Compound  Case  Theory  Remark  Most stable charge state over the full Si bandgap [e]
V_O near the interface of nitrided SiO2 on Si(001)  site in the amorphous SiO2 film, 5.4 Å off interface 1, CN = 2 (Si)  TASK  one site in one model; shallow levels aren't counted  0.00